First-principles data

vdW-DF-cx gives intermetallic CaMg5La4 (P4/mmm, no. 123) an electronic density of states near the Fermi level (within about 0.2 eV) of 0.965 states/eV per atom.

hybrid DFT (HSE06) gives a (001)-oriented film of intermetallic SrPtIn (about 14 Å thick (on the ordered crystal's own axes)) an electronic density of states near the Fermi level (within about 0.2 eV) of 0.411 states/eV per atom.